DFT results

compound, theory, remark, result
ScAs(100)/HgF₂(100), r²SCAN+rVV10 with HSE06 band edges, this method failed a lab check: a barrier's change between two metals on one substrate, electron barrier 0.0951 eV; hole barrier 2.39 eV
NbIr(101)/monoclinic Ga₂O₃(100), r²SCAN+rVV10 with HSE06 band edges, this method failed a lab check: a barrier's change between two metals on one substrate, electron barrier 0.142 eV; hole barrier 4.03 eV
I4/mmm Hf3Te2(001) on P-3m1 HfS2(0001), r²SCAN+rVV10 with HSE06 band edges, this method failed a lab check: a barrier's change between two metals on one substrate, electron barrier 0.246 eV; hole barrier 1.60 eV
K(100)/MgO(100), r²SCAN+rVV10 with HSE06 band edges, this method failed a lab check: a barrier's change between two metals on one substrate, electron barrier 2.22 eV; hole barrier 4.48 eV
"Ta(111)/AlF₃(0001), fit 4", r²SCAN+rVV10 with HSE06 band edges, this method failed a lab check: a barrier's change between two metals on one substrate, electron barrier 3.31 eV; hole barrier 7.44 eV
I4/mcm Ta2Ni(110) on Pnma SrCaSn(001), r²SCAN+rVV10 with HSE06 band edges, this method failed a lab check: a barrier's change between two metals on one substrate, electron barrier 0.370 eV; hole barrier 0.249 eV
Ag(100)/RuTe₂(100), r²SCAN+rVV10 with HSE06 band edges, this method failed a lab check: a barrier's change between two metals on one substrate, electron barrier -0.336 eV; hole barrier 1.04 eV
"Ag(111)/Ba₂PbO₄(110), fit 3", r²SCAN+rVV10 with HSE06 band edges, this method failed a lab check: a barrier's change between two metals on one substrate, electron barrier 0.519 eV; hole barrier 1.89 eV
Pnma SrNbO3(100) on F-43m CdTe(110), r²SCAN+rVV10 with HSE06 band edges, this method failed a lab check: a barrier's change between two metals on one substrate, electron barrier 0.432 eV; hole barrier 0.859 eV
LaMg₃(110)/AgInTe₂(110), r²SCAN+rVV10 with HSE06 band edges, this method failed a lab check: a barrier's change between two metals on one substrate, electron barrier 0.0658 eV; hole barrier 0.731 eV
monolayer PtSe2 on Ti(10-11), r²SCAN+rVV10 with HSE06 band edges, "the sheet didn't stay whole; this method failed a lab check: a barrier's change between two contacts, against spectra", electron barrier 1.67 eV; hole barrier 0.0684 eV
NdCd(110)/InTaO₄(110), r²SCAN+rVV10 with HSE06 band edges, this method failed a lab check: a barrier's change between two metals on one substrate; 4f levels left out, electron barrier 1.05 eV; hole barrier 4.31 eV
ScAl₃(100)/ZrSe₃(001), r²SCAN+rVV10 with HSE06 band edges, this method failed a lab check: a barrier's change between two metals on one substrate, electron barrier 0.0992 eV; hole barrier 0.847 eV
Cu₂O(111)/CuAu(101) interface, r²SCAN+rVV10 with HSE06 band edges, -, electron barrier 1.11 eV
RuO₂(110)/CaSc₂O₄(001), r²SCAN+rVV10 with HSE06 band edges, this method failed a lab check: a barrier's change between two metals on one substrate, electron barrier 3.47 eV; hole barrier 1.73 eV
P63/mmc Hf(0001) on Fm-3m GeTe(111), r²SCAN+rVV10 with HSE06 band edges, this method failed a lab check: a barrier's change between two metals on one substrate, electron barrier -0.0739 eV; hole barrier 0.355 eV
anatase-structured TiO₂(101)/In(101) interface, r²SCAN+rVV10 with HSE06 band edges, -, electron barrier 0.109 eV
Nb₃S₄(101̄0)/OsAl₂(001), r²SCAN+rVV10 with HSE06 band edges, this method failed a lab check: a barrier's change between two metals on one substrate, electron barrier 0.385 eV; hole barrier 0.650 eV
a-Sc₀.₇Er₀.₃O₁.₅ on a GaN substrate, r²SCAN with hybrid band edges, a learned potential made the glass; this method failed a lab check: barrier for electrons; 4f levels left out, electron barrier 1.65 eV
HfB₂ deposited on GaAs(110), r²SCAN with HSE06 band edges, this method failed a lab check: a barrier's change between two contacts on one III–V crystal; this method failed a lab check: a barrier's change between two nitrides or other such compounds on Si or Ge, electron barrier 0.407 eV; hole barrier 0.819 eV
NbAs(103)/BaAgP(112̄0), r²SCAN+rVV10 with HSE06 band edges, this method failed a lab check: a barrier's change between two metals on one substrate, electron barrier 0.238 eV; hole barrier 0.497 eV
"Al(100)/La₂SiO₅(010), fit 4", r²SCAN+rVV10 with HSE06 band edges, this method failed a lab check: a barrier's change between two metals on one substrate, electron barrier 2.18 eV; hole barrier 4.06 eV
Pt(110)/Sr₂Ta₂O₇(010), r²SCAN+rVV10 with HSE06 band edges, this method failed a lab check: a barrier's change between two metals on one substrate, electron barrier 0.505 eV; hole barrier 3.85 eV
monolayer WSe2 on TiSe2, r²SCAN+rVV10 with HSE06 band edges, "this method failed a lab check: a barrier's change between two contacts, against spectra", electron barrier 1.78 eV; hole barrier -0.0335 eV
Y deposited on SiGe(110), r²SCAN with HSE06 band edges, -, electron barrier 0.508 eV; hole barrier 0.527 eV
Ag(111) contact to 1L MoSi₂N₄, r²SCAN+rVV10 with HSE06 band edges, "this method failed a lab check: a barrier's change between two contacts, against spectra", electron barrier 0.0878 eV; hole barrier 2.29 eV
Al(100)/AgCuS(010), r²SCAN+rVV10 with HSE06 band edges, this method failed a lab check: a barrier's change between two metals on one substrate, electron barrier 0.237 eV; hole barrier 0.892 eV
RhTe₂ contact to 1L ZrS₃, r²SCAN+rVV10 with HSE06 band edges, "this method failed a lab check: a barrier's change between two contacts, against spectra", electron barrier 0.555 eV; hole barrier 1.47 eV
"Mg(0001)/La₂O₂Te(101), fit 4", r²SCAN+rVV10 with HSE06 band edges, this method failed a lab check: a barrier's change between two metals on one substrate, electron barrier 1.43 eV; hole barrier 1.19 eV
"Ag(100)/LiF(100), fit 2", r²SCAN+rVV10 with HSE06 band edges, this method failed a lab check: a barrier's change between two metals on one substrate, electron barrier 6.00 eV; hole barrier 5.85 eV
Nb₄AlC₃(0001)/AgGaSe₂(110), r²SCAN+rVV10 with HSE06 band edges, this method failed a lab check: a barrier's change between two metals on one substrate, electron barrier 0.0409 eV; hole barrier 1.35 eV
Nb₂GaC(0001)/YTaO₄(001), r²SCAN+rVV10 with HSE06 band edges, this method failed a lab check: a barrier's change between two metals on one substrate, electron barrier 1.04 eV; hole barrier 4.59 eV